* CaMoSiO5 (space group C2/c), neutral v_Ca, calculated in a cell of 32 atoms: MS0 (remark: doubtful) net magnetic moment of the simulation cell (spin only) 6 μ_B
* Ga4Al4As7Sb (space group Cm), neutral Al vacancy (site 4 of 4), 32-atom cell: DFT (r2SCAN) (remark: doubtful: the moment doesn't fit the electron count, so bands are partly filled on this k-mesh) net magnetic moment of the simulation cell (spin only) 1.111 μ_B, maximum local spin moment 0.334 μ_B